formula & symmetry & system & method & remark & surface formation energy [J/m²] \\
\hline
Mg3Ir2Cu(100) surface & #65 & t_film = 6.4 Å & r2SCAN meta-GGA & - & 1.67 \\
BaSn2Te3 & P-1 & (010) surface, 14.0 Å film & HSE12s & doubtful: it includes the strain energy of another functional's geometry & 0.21 \\
AcAt3(0001) surface & #176 & t_film = 4.9 Å & DFT (PBEsol) & - & 0.14 \\
CaRhSiN & P4/nmm & (100) surface, 7.7 Å film & rVV10 & doubtful: it includes the strain energy of another functional's geometry & 1.44 \\